Relaxed structures from a DFT study of Nb on Si's site at the perfect screw dislocation in SiC (F-43m)

They can include metastable forms and reference structures, such as a clean host or a free molecule. Learned potentials proposed many of the starting structures, and made any amorphous part.

The defect in the dipole's cell (C288NbSi287, charge -1, net moment 1.9 μB), relaxed in r2SCAN:
576
Lattice="16.3671 -15.1168 1.5399 15.8743 15.1168 -1.5401 0 0 12.3218" pbc="T T T"
Si 23.149 7.879 -0.734
C 10.641 7.189 -0.566
C 21.356 7.28 -0.577
Si 10.643 5.305 -0.516
Si 12.423 7.829 -0.463
Si 19.55 10.426 -0.456
C 14.234 4.707 -0.379
C 19.574 4.758 -0.424
Si 16.008 5.355 -0.371
C 15.999 7.243 -0.407
Si 17.778 7.89 -0.434
C 12.42 9.714 -0.437
C 17.77 9.779 -0.396
Si 14.193 10.364 -0.368
Si 14.26 2.82 -0.268
C 14.175 12.249 -0.262
Si 15.938 12.908 -0.228
Si 31.344 0.305 0.008
Si 23.057 0.387 0.007
C 15.883 14.794 -0.038
C 10.922 -0.392 0.05
Si 4.424 0.368 0.066
C 19.76 -2.825 0.317
Si 10.878 -2.28 0.299
C 4.376 2.249 0.296
Si 27.681 2.8 0.297
Si 21.53 -2.175 0.377
C 25.877 2.158 0.438
C 9.128 -2.987 0.527
Si 6.149 2.869 0.503
Si 9.095 -4.814 0.605
C 6.144 4.755 0.583
C 23.4 -5.345 0.671
Si 24.048 5.375 0.726
C 7.282 -5.356 0.847
Si 7.938 5.34 0.817
C 7.943 7.229 0.773
C 24.055 7.257 0.762
Si 25.185 -4.741 0.909
C 22.247 4.786 0.948
Si 9.737 7.83 0.928
C 25.163 -2.814 0.983
Si 22.2 2.917 1.048
Si 20.461 7.91 0.999
C 20.458 9.8 1.041
Si 5.422 -2.135 1.145
C 8.27 -0.46 1.122
C 9.805 2.145 1.075
C 11.552 4.684 1.068
Si 13.331 5.325 1.136
Si 18.681 5.382 1.124
C 13.322 7.212 1.095
C 18.677 7.27 1.092
Si 15.1 7.859 1.133
Si 11.517 10.346 1.084
C 3.65 -2.799 1.202
Si 26.951 -2.244 1.196
C 20.449 2.244 1.248
Si 11.576 2.795 1.18
C 16.905 4.735 1.181
C 15.091 9.746 1.165
Si 16.866 10.396 1.169
C 15.159 2.192 1.311
Si 16.924 2.847 1.291
C 16.839 12.282 1.278
C 26.841 -0.356 1.425
C 18.738 -0.301 1.545
Si 1.755 0.338 1.543
Si 9.948 0.266 1.464
Si 15.222 0.305 1.515
Si 20.469 0.35 1.468
Si 28.653 0.287 1.524
C 13.471 -0.352 1.56
C 5.319 -0.255 1.574
C 15.414 -12.925 1.739
Si 17.179 -12.268 1.766
C 17.079 -2.839 1.772
Si 13.519 -2.237 1.751
Si 18.842 -2.184 1.79
C 28.597 2.168 1.785
Si 3.478 2.875 1.838
C 17.157 -10.382 1.877
Si 13.583 -9.79 1.915
Si 18.932 -9.735 1.94
Si 15.349 -7.257 1.92
C 15.337 -5.372 1.885
Si 17.11 -4.723 1.885
C 11.755 -2.887 1.855
C 11.801 -10.43 1.983
C 13.571 -7.903 1.955
C 18.927 -7.849 1.968
C 20.705 -5.322 2.019
Si 11.766 -4.77 1.96
Si 8.182 -2.248 2.012
Si 9.983 -7.277 2.127
Si 20.709 -7.209 2.066
C 9.985 -5.401 2.125
Si 22.495 -4.697 2.15
C 22.501 -2.798 2.056
Si 6.999 0.446 2.106
C 7.055 2.31 2.096
Si 24.951 2.822 2.095
C 24.97 4.711 2.18
Si 23.15 7.893 2.348
C 8.859 4.698 2.43
C 26.105 -5.406 2.465
Si 6.376 -4.691 2.451
C 6.384 -2.79 2.542
Si 23.103 0.443 2.504
C 23.153 2.309 2.525
Si 8.861 2.805 2.495
Si 21.354 5.399 2.524
C 10.636 7.207 2.514
C 21.358 7.283 2.509
Si 24.296 -2.246 2.576
Si 10.645 5.316 2.563
Si 12.42 7.837 2.615
Si 17.776 7.888 2.648
C 12.413 9.723 2.638
Si 19.548 10.421 2.625
C 27.874 -2.883 2.721
C 14.23 4.702 2.703
C 19.575 4.761 2.66
Si 16.006 5.353 2.711
C 15.998 7.24 2.674
C 17.768 9.775 2.684
Si 14.19 10.369 2.711
Si 2.73 -2.177 2.805
Si 29.641 -2.234 2.829
C 12.479 2.16 2.784
Si 14.253 2.813 2.815
Si 19.575 2.874 2.776
C 14.167 12.256 2.815
C 17.815 2.223 2.857
Si 15.933 12.911 2.852
C 21.428 -0.261 3.031
C 29.595 -0.348 3.012
Si 12.533 0.278 3.049
C 15.873 14.797 3.043
C 10.731 -0.375 3.135
C 2.634 -0.294 3.051
C 16.121 -0.324 3.085
Si 17.865 0.335 3.052
Si 26.061 0.278 3.107
Si 31.349 0.307 3.066
Si 4.368 0.359 3.138
C 18.08 -12.892 3.284
Si 14.503 -12.299 3.309
C 14.419 -2.867 3.307
Si 16.18 -2.21 3.277
C 14.482 -10.412 3.43
Si 16.258 -9.762 3.426
Si 14.439 -4.752 3.417
C 19.767 -2.804 3.395
Si 10.835 -2.251 3.379
C 4.376 2.25 3.376
Si 27.693 2.799 3.394
C 19.83 -10.359 3.488
C 16.248 -7.875 3.461
Si 12.671 -7.283 3.513
Si 18.026 -7.228 3.492
C 12.666 -5.4 3.486
C 18.016 -5.34 3.452
Si 19.796 -4.694 3.514
Si 21.538 -2.142 3.454
C 24.389 -0.46 3.469
C 25.918 2.154 3.498
Si 10.889 -9.802 3.571
Si 21.609 -9.727 3.629
C 10.889 -7.921 3.618
C 21.608 -7.846 3.639
C 9.045 -2.816 3.603
Si 6.139 2.924 3.594
Si 9.064 -4.738 3.683
C 6.14 4.783 3.671
Si 23.4 -7.248 3.798
C 23.405 -5.364 3.751
Si 24.054 5.35 3.788
C 24.059 7.237 3.828
C 7.276 -5.335 3.934
Si 7.942 5.346 3.899
C 7.944 7.232 3.856
Si 25.215 -4.818 3.986
C 22.259 4.76 4.029
Si 9.737 7.829 4.026
C 25.247 -2.99 4.059
Si 22.259 2.873 4.115
C 11.545 4.675 4.148
Si 20.456 7.907 4.08
C 20.451 9.793 4.124
Si 5.423 -2.157 4.225
C 9.785 2.118 4.178
Si 13.327 5.322 4.215
Si 18.68 5.382 4.205
C 13.319 7.212 4.173
C 18.675 7.269 4.174
Si 15.099 7.86 4.212
C 15.09 9.748 4.243
Si 11.518 10.336 4.175
Si 16.866 10.398 4.248
C 3.649 -2.81 4.281
Si 26.999 -2.281 4.277
C 20.488 2.249 4.314
Si 11.565 2.78 4.268
C 16.905 4.736 4.262
C 15.16 2.193 4.391
Si 16.924 2.848 4.373
C 16.841 12.286 4.356
C 27.048 -0.392 4.509
Si 20.537 0.367 4.538
C 13.469 -0.355 4.609
C 5.26 -0.29 4.631
C 18.777 -0.289 4.621
Si 1.755 0.338 4.632
Si 15.218 0.304 4.579
Si 28.744 0.278 4.605
Si 6.981 0.418 4.621
Si 9.902 0.24 4.722
C 15.415 -12.924 4.81
Si 17.181 -12.268 4.842
Si 13.514 -2.241 4.819
C 11.751 -2.896 4.912
C 17.086 -2.833 4.855
Si 18.852 -2.172 4.871
C 28.63 2.162 4.86
Si 3.479 2.875 4.92
C 17.158 -10.382 4.956
Si 13.579 -9.789 4.996
Si 18.933 -9.736 5.02
C 13.57 -7.903 5.038
C 18.926 -7.851 5.048
Si 15.348 -7.256 5.002
C 15.338 -5.37 4.968
Si 11.763 -4.777 5.029
Si 17.113 -4.719 4.967
C 11.799 -10.431 5.063
Si 20.707 -7.216 5.145
C 20.7 -5.33 5.097
C 22.487 -2.823 5.113
C 24.389 -0.47 5.145
Si 24.963 2.8 5.149
Si 9.981 -7.286 5.188
C 9.981 -5.407 5.174
Si 22.487 -4.711 5.221
C 7.044 2.241 5.155
Si 8.174 -2.3 5.271
C 24.97 4.695 5.252
Si 23.151 7.873 5.425
Si 6.365 -4.705 5.541
Si 24.296 -2.302 5.48
C 8.85 4.69 5.509
C 26.104 -5.409 5.577
C 6.365 -2.818 5.647
C 8.263 -0.47 5.609
C 23.168 2.248 5.623
Si 8.841 2.797 5.574
Si 10.643 5.305 5.644
Si 21.359 5.396 5.594
C 10.64 7.189 5.594
C 21.358 7.276 5.584
C 19.581 4.76 5.738
Si 12.422 7.83 5.697
Si 17.777 7.892 5.728
C 12.419 9.713 5.722
Si 19.548 10.427 5.706
C 27.878 -2.903 5.82
Si 19.599 2.875 5.849
C 14.233 4.708 5.783
Si 16.007 5.357 5.791
C 15.998 7.244 5.754
C 17.768 9.78 5.765
Si 14.193 10.364 5.793
Si 2.734 -2.171 5.885
Si 29.641 -2.243 5.92
C 12.496 2.164 5.865
C 17.83 2.225 5.934
Si 14.258 2.821 5.894
C 14.175 12.249 5.898
Si 15.937 12.909 5.933
Si 26.036 0.232 5.999
C 29.605 -0.358 6.12
C 2.662 -0.286 6.136
C 21.383 -0.291 6.13
Si 12.616 0.278 6.127
Si 17.869 0.338 6.122
Si 23.103 0.42 6.138
C 15.884 14.795 6.123
C 10.921 -0.393 6.212
C 16.112 -0.321 6.161
Si 31.353 0.305 6.162
Si 4.424 0.369 6.226
C 18.083 -12.891 6.362
Si 14.518 -12.296 6.387
C 14.411 -2.862 6.387
Si 16.176 -2.207 6.356
C 14.486 -10.411 6.508
Si 16.26 -9.761 6.506
C 16.249 -7.875 6.541
C 18.017 -5.342 6.532
Si 14.435 -4.749 6.497
C 19.771 -2.811 6.477
Si 10.878 -2.281 6.46
Si 21.545 -2.159 6.534
C 25.929 2.105 6.508
C 4.376 2.249 6.456
Si 27.709 2.778 6.454
C 19.831 -10.356 6.569
Si 10.888 -9.803 6.649
Si 12.667 -7.281 6.595
Si 18.027 -7.228 6.572
C 12.659 -5.395 6.567
Si 19.796 -4.698 6.594
Si 21.609 -9.719 6.719
C 10.882 -7.912 6.699
C 21.61 -7.838 6.723
C 9.128 -2.989 6.688
Si 6.149 2.868 6.664
C 6.144 4.755 6.744
C 23.401 -5.347 6.831
Si 9.094 -4.817 6.767
Si 23.403 -7.239 6.881
Si 24.067 5.344 6.869
C 7.943 7.228 6.934
C 24.066 7.232 6.91
C 7.283 -5.36 7.01
Si 7.938 5.34 6.978
Si 25.187 -4.747 7.07
C 25.17 -2.826 7.145
C 22.263 4.785 7.107
Si 9.736 7.828 7.09
C 9.804 2.145 7.236
Si 22.276 2.927 7.2
C 11.551 4.685 7.229
Si 20.461 7.908 7.158
C 20.458 9.799 7.201
Si 11.519 10.338 7.248
Si 26.967 -2.272 7.349
Si 5.421 -2.135 7.307
C 8.269 -0.46 7.284
Si 11.574 2.795 7.341
C 16.906 4.737 7.34
Si 13.33 5.326 7.297
Si 18.682 5.383 7.282
C 13.321 7.213 7.257
C 18.677 7.271 7.252
Si 15.099 7.86 7.294
C 15.089 9.747 7.327
Si 16.864 10.397 7.33
C 3.648 -2.799 7.364
C 20.507 2.251 7.398
Si 16.926 2.848 7.449
C 16.837 12.283 7.44
C 15.16 2.194 7.47
C 26.882 -0.411 7.565
Si 9.947 0.266 7.625
Si 20.492 0.358 7.627
C 13.472 -0.352 7.721
C 5.318 -0.254 7.736
C 18.754 -0.293 7.705
Si 1.755 0.338 7.704
Si 15.223 0.306 7.676
Si 28.678 0.272 7.674
C 15.431 -12.924 7.886
Si 17.189 -12.267 7.921
C 17.084 -2.835 7.933
Si 13.519 -2.237 7.912
C 28.656 2.158 7.917
C 17.16 -10.38 8.036
C 15.337 -5.372 8.046
Si 17.112 -4.72 8.045
C 11.755 -2.89 8.016
Si 18.85 -2.177 7.951
Si 3.478 2.875 7.999
C 11.797 -10.445 8.138
Si 13.58 -9.795 8.074
Si 18.934 -9.733 8.1
C 13.569 -7.907 8.116
C 18.928 -7.847 8.129
Si 15.348 -7.258 8.081
Si 11.765 -4.773 8.121
Si 20.71 -7.207 8.226
C 20.707 -5.319 8.18
C 22.507 -2.794 8.216
Si 8.181 -2.248 8.173
Si 25.039 2.775 8.174
Si 9.986 -7.286 8.286
C 9.986 -5.407 8.286
Si 22.498 -4.696 8.309
Si 6.998 0.445 8.268
C 7.054 2.309 8.258
C 24.991 4.678 8.334
Si 23.153 7.886 8.499
C 26.105 -5.41 8.628
Si 6.376 -4.692 8.61
C 8.858 4.698 8.591
C 6.384 -2.791 8.703
Si 24.305 -2.254 8.734
Si 23.125 0.442 8.653
C 23.22 2.305 8.717
Si 8.86 2.805 8.657
Si 10.645 5.316 8.725
Si 21.357 5.397 8.683
C 10.636 7.206 8.677
C 21.361 7.28 8.666
C 19.579 4.76 8.816
C 15.998 7.241 8.834
Si 12.42 7.836 8.779
Si 17.776 7.888 8.808
C 12.412 9.721 8.805
C 17.768 9.775 8.845
Si 19.547 10.42 8.785
C 27.878 -2.897 8.887
C 12.478 2.16 8.944
Si 19.586 2.875 8.922
C 14.229 4.702 8.863
Si 16.006 5.353 8.87
Si 14.188 10.368 8.875
Si 2.728 -2.177 8.967
Si 29.641 -2.24 8.993
C 17.822 2.225 9.007
Si 14.252 2.814 8.974
C 14.165 12.254 8.982
Si 15.931 12.91 9.016
C 29.599 -0.354 9.177
C 2.631 -0.293 9.214
C 16.124 -0.323 9.243
C 21.445 -0.256 9.192
Si 26.118 0.209 9.209
Si 12.533 0.278 9.209
Si 17.87 0.337 9.21
Si 31.351 0.306 9.23
C 15.869 14.796 9.21
C 10.73 -0.376 9.296
Si 4.366 0.36 9.3
C 18.081 -12.892 9.444
Si 16.182 -2.208 9.438
C 26.082 2.038 9.444
Si 14.533 -12.301 9.455
C 14.42 -2.867 9.467
Si 10.835 -2.252 9.539
C 4.373 2.25 9.538
Si 27.76 2.776 9.508
C 14.486 -10.412 9.587
C 19.83 -10.358 9.648
Si 16.26 -9.76 9.586
C 16.25 -7.874 9.621
C 12.667 -5.401 9.647
C 18.018 -5.339 9.612
Si 14.44 -4.751 9.578
C 19.772 -2.801 9.556
Si 21.544 -2.139 9.615
C 24.412 -0.463 9.608
Si 10.901 -9.811 9.73
Si 12.672 -7.285 9.675
Si 18.028 -7.226 9.652
Si 19.798 -4.692 9.675
Si 21.609 -9.727 9.789
C 10.892 -7.927 9.78
C 21.609 -7.846 9.8
Si 9.065 -4.74 9.843
C 9.045 -2.818 9.763
Si 6.137 2.924 9.755
C 6.139 4.784 9.832
C 23.405 -5.364 9.912
Si 23.4 -7.248 9.959
Si 24.052 5.358 9.953
C 7.943 7.232 10.017
C 24.062 7.243 9.981
C 7.278 -5.341 10.088
Si 25.214 -4.82 10.149
Si 7.941 5.346 10.06
C 25.246 -2.991 10.225
C 22.255 4.764 10.197
Si 9.736 7.83 10.189
Si 20.457 7.906 10.239
C 9.785 2.118 10.339
Si 22.237 2.879 10.307
C 11.545 4.675 10.31
C 13.32 7.21 10.335
C 18.676 7.267 10.332
C 20.452 9.792 10.283
Si 11.517 10.337 10.343
C 3.649 -2.81 10.442
Si 27.002 -2.293 10.445
Si 5.423 -2.157 10.385
Si 11.565 2.78 10.428
C 16.905 4.735 10.42
Si 13.327 5.321 10.377
Si 18.68 5.381 10.363
Si 15.099 7.859 10.373
C 15.091 9.746 10.405
Si 16.867 10.397 10.409
C 15.159 2.192 10.547
C 20.467 2.245 10.464
Si 16.924 2.847 10.527
C 16.841 12.285 10.518
C 27.049 -0.412 10.678
Si 15.218 0.304 10.737
Si 20.537 0.362 10.7
C 13.469 -0.355 10.768
C 5.26 -0.29 10.793
C 18.775 -0.29 10.779
Si 1.751 0.338 10.797
Si 28.741 0.271 10.771
Si 6.98 0.418 10.782
Si 9.902 0.24 10.883
C 15.419 -12.924 10.973
Si 17.183 -12.269 11.005
C 17.085 -2.834 11.015
Si 13.515 -2.24 10.979
Si 18.851 -2.174 11.032
C 28.626 2.158 11.027
C 17.158 -10.382 11.117
C 15.339 -5.37 11.128
Si 17.113 -4.72 11.127
C 11.751 -2.894 11.072
Nb 24.887 2.766 11.101
Si 3.476 2.875 11.083
C 11.805 -10.442 11.225
Si 13.584 -9.79 11.157
Si 18.933 -9.736 11.181
C 13.573 -7.903 11.198
C 18.926 -7.851 11.209
Si 15.35 -7.256 11.162
Si 11.765 -4.775 11.189
Si 9.988 -7.282 11.347
Si 20.707 -7.216 11.305
C 9.983 -5.404 11.334
C 20.7 -5.33 11.258
C 22.486 -2.822 11.276
C 24.372 -0.451 11.292
C 7.043 2.241 11.316
Si 22.488 -4.711 11.382
Si 8.175 -2.3 11.43
C 24.988 4.815 11.459
Si 24.292 -2.294 11.639
C 26.103 -5.408 11.74
Si 6.366 -4.707 11.698
Si 8.841 2.797 11.735
C 8.85 4.691 11.67
C 6.366 -2.819 11.805
C 8.263 -0.47 11.769
Si 21.35 5.401 11.76
C 22.988 2.18 11.86
C 27.873 -2.899 11.995
Si 2.734 -2.171 12.046
C 12.497 2.163 12.026
Si 19.578 2.871 12.008
Si 29.636 -2.241 12.088
Si 26.018 0.241 12.141
C 17.815 2.222 12.089
C 29.593 -0.356 12.293
C 2.662 -0.287 12.298
C 16.108 -0.322 12.32
C 21.35 -0.325 12.3
Si 12.617 0.278 12.287
Si 17.863 0.335 12.28
C 18.077 -12.892 12.528
C 14.411 -2.86 12.547
Si 16.175 -2.207 12.516
Si 14.515 -12.298 12.553
C 14.486 -10.412 12.671
C 19.83 -10.357 12.731
Si 16.26 -9.762 12.667
C 16.249 -7.877 12.702
Si 18.025 -7.231 12.733
C 12.664 -5.386 12.727
C 18.014 -5.347 12.693
Si 14.438 -4.745 12.658
Si 10.908 -9.773 12.818
Si 12.676 -7.269 12.755
Si 19.791 -4.706 12.756
Si 21.608 -9.719 12.88
C 10.897 -7.888 12.859
C 21.609 -7.838 12.885
Si 23.403 -7.238 13.042
